Calculated properties

| Formula | System | Theory | Remark | Ga 1s binding energy shift without final-state effects, relative to the Ga average in the defect-free film [eV] | Initial-state chemical shift of the Ga 1s XPS binding energy from the same atom's defect-free value [eV] |
|---|---|---|---|---|---|
| amorphous InGaZnO4 | Ga atom (bonded to 4 O; to 5 O without the defect; 2.70 Å from the defect) at an O vacancy holding two H (charge +2; as one H on metal and a hydroxyl; the missing O was bonded to 1 Ga and 3 Zn; nearest metals Zn at 1.8 Å, Zn at 1.9 Å, Zn at 2.7 Å, Ga at 3.1 Å and In at 3.4 Å) | r²SCAN | not checked against measurements; a learned potential made the glass; without the cell's charged background, about 0.2 eV higher per unit of positive charge; with the core hole its sign may differ | 0.06 | -0.04 |